First-principles data

| Crystal | System | Theory | Remark | Result |
|---|---|---|---|---|
| amorphous In-Zn mixed oxide with a molar In-to-Zn ratio of 1:2 | Zn atom (bonded to 4 O; 2.73 Å from the defect) at an O vacancy holding two H (charge +2; as one H on metal and a hydroxyl; the missing O was bonded to 1 In and 3 Zn; nearest metals Zn at 1.7 Å, In at 1.9 Å, Zn at 2.2 Å, Zn at 2.7 Å and In at 3.3 Å) | r2SCAN | such values missed their lab check; a learned potential made the glass; the sign means little, as η is near 1 | ⁶⁷Zn NMR quadrupolar coupling parameter C_Q 11.3 MHz; ηQ 0.90 |
| InGaZnO4 (amorphous) | Zn atom (neighbours O at 1.94, 2.01 and 2.04 Å; H at 1.68 Å; nearest metal In at 2.94 Å; 1.68 Å from the defect) at an O vacancy holding one H (charge -1; as H on metal; the missing O was bonded to 3 In and 1 Zn; nearest metals In at 1.7 Å, Zn at 1.7 Å, In at 2.1 Å, In at 2.5 Å and Ga at 3.6 Å) | HSE06 on r²SCAN geometries | such values missed their lab check; a learned potential made the glass; it may ionize in a larger cell; metals trap two of the electrons, and in HSE06 such forms are almost never as stable as charge +1 | ⁶⁷Zn NMR quadrupolar coupling parameter C_Q 13.8 MHz; ηQ 0.48 |
| amorphous In-Zn mixed oxide with a molar In-to-Zn ratio of 2:1 | Zn atom (bonded to 4 O; to 5 O without the defect; 2.36 Å from the defect) at an O vacancy holding one H (charge +1; as H on metal; the missing O was bonded to 3 In and 1 Zn; nearest metals In at 2.1 Å, Zn at 2.4 Å, In at 2.6 Å, In at 2.7 Å and In at 3.0 Å) | LAK on r²SCAN geometries | such values missed their lab check; a learned potential made the glass; includes a lasting rearrangement of the glass | ⁶⁷Zn NMR quadrupolar coupling parameter C_Q 31.7 MHz |
| amorphous Ga-Zn mixed oxide with a molar Ga-to-Zn ratio of 5:1 | Zn atom (bonded to 4 O; 2.78 Å from the defect) at an O vacancy holding one H (charge +1; as H on metal; the missing O was bonded to 3 Ga; nearest metals Ga at 1.8 Å, Ga at 1.8 Å, Ga at 2.0 Å, Zn at 2.9 Å and Ga at 3.0 Å) | r2SCAN | such values missed their lab check; a learned potential made the glass; the sign means little, as η is near 1 | ⁶⁷Zn NMR quadrupolar coupling parameter C_Q -11.9 MHz; ηQ 0.96 |
| amorphous Ga-Zn mixed oxide with a molar Ga-to-Zn ratio of 2:1 | Zn atom (bonded to 4 O; 3.57 Å from the defect) at an O vacancy holding two H (charge 0; as two H on metals; the missing O was bonded to 2 Ga and 2 Zn; nearest metals Ga at 2.2 Å, Ga at 2.4 Å, Zn at 2.5 Å, Zn at 2.6 Å and Ga at 3.6 Å) | HSE06 on r²SCAN geometries | such values missed their lab check; a learned potential made the glass | ⁶⁷Zn NMR quadrupolar coupling parameter C_Q 30.0 MHz |
| amorphous Ga-Zn mixed oxide with a molar Ga-to-Zn ratio of 1:5 | Zn atom (bonded to 4 O at 1.88 to 2.10 Å) (the higher in coupling of 2 such), defect-free, quenched sample 5 | r²SCAN with semicore states | such values missed their lab check; a learned potential made the glass; the sign means little, as η is near 1 | ⁶⁷Zn NMR quadrupolar coupling parameter C_Q 24.6 MHz |
| In-Ga-Zn oxide (amorphous, 2:1:3 metal atomic ratio) | Zn atom (bonded to 4 O; 2.93 Å from the defect) at an O vacancy holding one H (charge +1; as H on metal; the missing O was bonded to 1 Ga and 2 Zn; nearest metals Ga at 1.8 Å, Zn at 1.9 Å, Zn at 2.1 Å, Zn at 2.9 Å and Ga at 3.3 Å) | LAK on r²SCAN geometries | such values missed their lab check; a learned potential made the glass | ⁶⁷Zn NMR quadrupolar coupling parameter C_Q 33.7 MHz |
| amorphous In-Zn oxide (In:Zn = 1:1) | Zn atom (bonded to 4 O; 3.62 Å from the defect) at an O vacancy with one H 2.2 Å away (charge -1; as H on metal; the missing O was bonded to 2 In and 1 Zn; the metals nearest to the vacant site are Zn at 1.7 Å, In at 1.7 Å, In at 1.9 Å, Zn at 3.1 Å and Zn at 3.5 Å) | HSE06 on r²SCAN geometries | such values missed their lab check; a learned potential made the glass; it may ionize in a larger cell; metals trap two of the electrons, and in HSE06 such forms are almost never as stable as charge +1 | ⁶⁷Zn NMR quadrupolar coupling parameter C_Q 29.7 MHz |
| In-Ga-Zn oxide (amorphous, 5:1:6 metal atomic ratio) | Zn atom (bonded to 4 O; 3.44 Å from the defect) at an O vacancy with one H 2.5 Å away (charge -1; as H on metal; the missing O was bonded to 2 In and 2 Zn; the metals nearest to the vacant site are In at 1.6 Å, In at 1.9 Å, In at 2.5 Å, Zn at 2.5 Å and Zn at 2.8 Å) | r2SCAN | such values missed their lab check; a learned potential made the glass; it may ionize in a larger cell; metals trap two of the electrons, and in HSE06 such forms are almost never as stable as charge +1; includes a lasting rearrangement of the glass; the sign means little, as η is near 1 | ⁶⁷Zn NMR quadrupolar coupling parameter C_Q 14.5 MHz; ηQ 0.95 |
| In-Ga-Zn oxide (amorphous, 3:2:1 metal atomic ratio) | Zn atom (bonded to 5 O at 1.92 to 2.37 Å), defect-free, quenched sample 8 | LAK on r²SCAN geometries | such values missed their lab check; a learned potential made the glass | ⁶⁷Zn NMR quadrupolar coupling parameter C_Q 14.3 MHz |
| amorphous Ga-Zn mixed oxide with a molar Ga-to-Zn ratio of 1:1 | Zn atom (bonded to 4 O; 3.47 Å from the defect) (the higher in coupling of 2 such) at an O vacancy holding one H (charge -1; as H on metal; the missing O was bonded to 2 Ga and 1 Zn; nearest metals Ga at 1.2 Å, Ga at 1.8 Å, Zn at 2.1 Å, Ga at 3.4 Å and Ga at 3.7 Å) | r2SCAN | such values missed their lab check; a learned potential made the glass; metals trap two of the electrons | ⁶⁷Zn NMR quadrupolar coupling parameter C_Q 13.9 MHz; ηQ 0.83 |
| amorphous In-Ga-Zn oxide (In:Ga:Zn = 1:3:2) | Zn atom (bonded to 4 O at 1.93 to 2.00 Å), defect-free, quenched sample 6 | LAK on r²SCAN geometries | such values missed their lab check; a learned potential made the glass | ⁶⁷Zn NMR quadrupolar coupling parameter C_Q 22.3 MHz |
| amorphous In-Zn mixed oxide with a molar In-to-Zn ratio of 1:3 | Zn atom (bonded to 4 O; 3.16 Å from the defect) at an O vacancy with one H 2.5 Å away (charge -1; as H on metal; the missing O was bonded to 1 In and 3 Zn; the metals nearest to the vacant site are Zn at 1.5 Å, Zn at 1.7 Å, In at 2.1 Å, Zn at 2.1 Å and Zn at 3.1 Å) | LAK on r²SCAN geometries | such values missed their lab check; a learned potential made the glass; it may ionize in a larger cell; metals trap two of the electrons, and in HSE06 such forms are almost never as stable as charge +1; the sign means little, as η is near 1 | ⁶⁷Zn NMR quadrupolar coupling parameter C_Q 15.7 MHz |
| amorphous Ga-Zn mixed oxide with a molar Ga-to-Zn ratio of 1:2 | Zn atom (bonded to 4 O; 2.87 Å from the defect) at interstitial H (charge +1; as a hydroxyl; nearest metals Zn at 2.4 Å, Zn at 2.4 Å, Zn at 2.4 Å, Ga at 2.6 Å and Zn at 2.8 Å) | LAK on r²SCAN geometries | such values missed their lab check; a learned potential made the glass; includes a lasting rearrangement of the glass | ⁶⁷Zn NMR quadrupolar coupling parameter C_Q 27.4 MHz |
| amorphous In-Ga-Zn oxide (In:Ga:Zn = 2:3:1) | Zn atom (bonded to 5 O and 1 H; to 5 O without the defect; 1.96 Å from the defect) at interstitial H (charge -1; as H on metal; nearest metals Zn at 1.7 Å, Zn at 2.0 Å, In at 2.4 Å, In at 2.8 Å and Ga at 3.6 Å) | r2SCAN | such values missed their lab check; a learned potential made the glass; usually not the lowest form at this charge; includes a lasting rearrangement of the glass | ⁶⁷Zn NMR quadrupolar coupling parameter C_Q 18.0 MHz; ηQ 0.10 |
| In-Ga-Zn oxide (amorphous, 2:1:2 metal atomic ratio) | Zn atom (with a share of the trapped electrons; neighbours O at 1.97, 2.03 and 2.11 Å; nearest metal In at 2.71 Å; 2.46 Å from the defect) at an O vacancy holding one H (charge -1; as H on metal; the missing O was bonded to 1 Ga and 3 Zn; nearest metals Zn at 1.7 Å, Ga at 2.1 Å, Zn at 2.5 Å, Zn at 2.8 Å and In at 2.8 Å) | HSE06 on r²SCAN geometries | such values missed their lab check; a learned potential made the glass; it may ionize in a larger cell; metals trap two of the electrons, and in HSE06 such forms are almost never as stable as charge +1 | ⁶⁷Zn NMR quadrupolar coupling parameter C_Q 34.9 MHz; ηQ 0.37 |
| amorphous In-Zn mixed oxide with a molar In-to-Zn ratio of 1:5 | Zn atom (with a share of the trapped electrons; neighbours O at 2.00, 2.04 and 2.09 Å; nearest metal Zn at 2.60 Å; 4.53 Å from the defect) at interstitial H (charge -1; as a hydroxyl; nearest metals Zn at 2.5 Å, Zn at 2.5 Å, Zn at 2.5 Å, Zn at 2.6 Å and Zn at 3.1 Å) | LAK on r²SCAN geometries | such values missed their lab check; a learned potential made the glass; it may ionize in a larger cell; metals trap two of the electrons, and in HSE06 such forms are almost never as stable as charge +1 | ⁶⁷Zn NMR quadrupolar coupling parameter C_Q -12.4 MHz; ηQ 0.39 |